Task: estimate the HSE result for Mg$_4$Be$_2$Te$_3$Se$_2$S (space group Cm).
Answer: formation energy -0.98 eV per atom

Q: What does HSE give for a (100)-oriented surface of sodium nickel oxide (NaNiO$_2$) (space group Pmmn) (film thickness 7.0 Å) (remark: doubtful: it includes the strain energy of another functional's geometry)?
A: The surface energy is 1.02 J/m².

Task: estimate the rVV10 result for the point defect O$_{\mathrm{i}}^{×}$ in SrN$_6$ (space group Fddd) (56-atom host supercell, N-rich regime) (remark: doubtful: it includes the strain energy of another functional's geometry).
Answer: formation energy 0.73 eV

Q: What does HSE12s give for AlCs$_6$Sb$_3$ (space group P2$_1$/m)?
A: The calculated band gap is 1.03 eV.

Task: estimate the r2SCAN+SOC result for Te substituting for Se in Y4AsSe3 (space group Pm-3m) (1 in 12) (remark: doubtful: it includes the strain energy of another functional's geometry).
Answer: substitution energy 1.27 eV

Q: What does vdW-DF2 give for Mn2FeCo2Ni7 (space group P4mm)?
A: The density of states within about 0.4 eV of the Fermi level is 1.136 states/eV per atom, the spin polarisation near the Fermi level is 11.59 % and the largest spin moment on one atom is 2.993 μB.

Q: What does MS-B86bl give for PtTi$_2$Zr$_3$ (space group Cmmm) (remark: doubtful: it includes the strain energy of another functional's geometry)?
A: The formation energy is -0.34 eV per atom.

Q: What does GGA-PBEsol give for the point defect Va$_{\mathrm{B}}^{×}$ in Sr$_4$LiB$_3$N$_6$ (space group Im-3m) (28-atom cell, chemical potentials of the pure elements)?
A: The formation energy is 4.47 eV.